Computed values

r2SCAN run on CaCuO2 (Cmmm, #65), (111) surface, half a layer of O termination above O and CaCu finished: surface energy σ = 0.98 J m-2
r2SCAN run on Cu2O2S2Sr2Zn (I4/mmm, #139), neutral missing S atom (v_S), S-rich chemical potentials finished: formation energy = 3.14 eV